Simulation summary

Within r²SCAN molecular dynamics, a recoiling Sb atom in AlSb [F-43m] (bonded to 4 Al, 144-atom cell at 0 K, kicked along [-0.08 -1 -0.75], 33° from pointing at a bonded neighbour, on a line that passes 0.7 Å from the Sb atom 4.3 Å ahead, one trajectory after a recoil of 24.8 eV) is found to have a number of aluminum vacancies remaining of 1, a number of antimony vacancies remaining of 0.00, a residual misplaced atom count (interstitial, shifted or anti-site) of 1, a number of atoms relocated to another lattice site of their own species of 2 and a final displacement of the primary knock-on atom of 4.1 angstrom.